DFT results

| crystal | space group | theory | calculated band gap [eV] | experiment |
|---|---|---|---|---|
| TiO$_{2}$ | No. 152 | mBJ | 4.34 | TiO2 (phase not stated): band gap 3.0 eV (bulk) |